First-principles data

amorphous InGaZnO_x (In/Ga/Zn molar ratio 3/1/1), Zn atom (bonded to 5 O; to 4 O without the defect; 3.52 Å from the defect) at an O vacancy (charge +2; the missing O was bonded to 3 In; nearest metals In at 2.4 Å, In at 2.5 Å, In at 3.0 Å, Zn at 3.1 Å and In at 3.2 Å); HSE06 on r²SCAN geometries (remark: such values missed their lab check; a learned potential made the glass); ⁶⁷Zn quadrupole coupling constant (C_Q) 16.1 MHz